DFT results

With r2SCAN meta-GGA, we obtain for TiUK2O6 [C2/m, #12] a low-frequency dielectric constant of 32. Calculations on PbK2O2 [P-1, #2] with r²SCAN+rVV10 yield a formation energy from the elements of -1.4 eV per atom. With DFT (PBEsol), we obtain for Pt2KB2 [I4/mmm, #139] a ρ_calc of 8.62 g/cm^3 and a total density of states (TDOS) at E_F of 0.39 per eV per atom. With r²SCAN+rVV10, we obtain for SnKCsClF3 [C2/m, #12] a computed bandgap energy of 4.2 eV. Calculations on BaY2F8 [C2/m] with r2SCAN meta-GGA yield an average volume per atom of 14 Å³/atom. With the Wannier-Mott model (on r²SCAN's masses and permittivity), we obtain for ThOS [P4/nmm, #129] an E_b (Wannier-Mott) of 0.073 eV and a Wannier-Mott exciton radius of 14.6 Å. Calculations on Ta2MoH2 [I-4m2] with r2SCAN meta-GGA yield an average volume per atom of 11 Å³/atom. Calculations on Al4AuPd [I41/amd, #141] with r2SCAN meta-GGA yield a spectral width of the transparent region above the lowest plasmon frequency of 0.00 eV, a width of the photon-energy range with indefinite permittivity of 0.00 eV, a metric chroma (C*) of 58, a color coordinate L* of 88, a red–green coordinate a* of 2 and a CIELAB b* of 58. Calculations on InY2Si2 [P4/mbm, #127] with r2SCAN meta-GGA yield a solar absorptance of a flat surface of 46 %, a LSPR quality factor −ε′/ε″ (λ = 633 nm) of 0.00, a reflectance at 633 nm of 54 % and a visible light transmittance of a 10 nm thick film of 21 %. With a calculation of effective masses (r²SCAN on HSE06's structure, without spin-orbit coupling), we obtain for WSnO4 [C2/c, #15] an average effective mass of holes of 1.22 m_0, a conduction-band density of states effective mass of 3.988 m_0, a lightest principal electron mass of 0.786 m_0, a largest principal value of the conduction-band effective mass tensor of 7.443 m_0, a splitting between the lowest and next conduction bands at the conduction band minimum of 0.67 eV and a m*_DOS,h of 2.354 m_0. Calculations on Hg2Rh [P4/mmm, #123] with r²SCAN+rVV10 yield a formation energy from the elements of 0.0 eV per atom. Experimentally, it has a formation enthalpy of -13.6 kcal/mol, or -0.197 eV/atom (vapour pressure). Calculations on SeO2 [P212121, #19] with r2SCAN meta-GGA yield a formation energy from the elements of -0.7 eV per atom. When SeO2 (P42/mbc) is measured, the formation enthalpy is -230 kJ/mol (298 K). Calculations on LiInI [Cmcm] with r²SCAN+rVV10 yield a formation energy from the elements of -0.8 eV per atom. Calculations on BaSbF [Imm2] with rev-vdW-DF2 yield a formation energy from the elements of -2.3 eV per atom. With r²SCAN+rVV10, we obtain for In2MgTe3 [I4/mmm, #139] a formation energy from the elements of -0.6 eV per atom. With r2SCAN meta-GGA, we obtain for Zr6Sb2Se [P-62m, #189] an average volume per atom of 22 Å³/atom.